Calculated properties

Compound & Symmetry & Theory & Remark & Highest phonon wavenumber at q = 0 (without LO–TO splitting) [1/cm] \\
\hline
Ba2LaO3 & Immm & r2SCAN & without LO-TO splitting & 331 \\
SrYAl3O7 & Cmm2 & r2SCAN & without LO-TO splitting & 947 \\
Sn3S4 & C2/m & r2SCAN+rVV10 & without LO-TO splitting & 308 \\
Sr4IrO6 & R-3c & PBEsol+U & without LO-TO splitting & 581 \\
MnGeSe4 & P2/m & r2SCAN+rVV10 & without LO-TO splitting & 297 \\
PrLuO3 & Pnma & r2SCAN & without LO-TO splitting & 639 \\
Rb2As3 & Fmmm & r2SCAN+rVV10 & without LO-TO splitting & 288 \\
Ti5Ge3 & P63/mcm & r2SCAN & without LO-TO splitting & 378 \\
Zn2MnS3 & Cc & r2SCAN & without LO-TO splitting & 329 \\
BaCoNb2O8 & P-1 & r2SCAN+U & without LO-TO splitting & 892 \\
PdAu15 & P-6m2 & r2SCAN & without LO-TO splitting & 156 \\
Nb2Ni3S8 & Pbam & r2SCAN & without LO-TO splitting & 425 \\
BaSnP2Se8 & P-3 & r2SCAN+rVV10 & without LO-TO splitting & 463 \\
neodymium(III) telluride & Pnma & r2SCAN+rVV10 & without LO-TO splitting & 160 \\
Zn2GaAsO6 & C2/c & r2SCAN & without LO-TO splitting & 749 \\
strontium orthostannate & P42/ncm & r2SCAN & without LO-TO splitting & 762 \\
SrAgW2O8 & P-1 & r2SCAN & has imaginary modes; without LO-TO splitting & 921 \\
Ti3W & Fm-3m & r2SCAN & without LO-TO splitting & 249 \\
NdAlGe2O7 & P21/c & r2SCAN & without LO-TO splitting & 931 \\
gold monosulfide & C2/m & r2SCAN+rVV10 & without LO-TO splitting & 355 \\
SrGeTeO6 & P-31c & r2SCAN & without LO-TO splitting & 739 \\
LiMnO(AsO4) & P-1 & r2SCAN+U & without LO-TO splitting & 886 \\
lizardite Mg3Si2O5(OH)4 & P63cm & r2SCAN+rVV10 & without LO-TO splitting & 3851 \\
LaGe5 & Immm & r2SCAN & without LO-TO splitting & 221 \\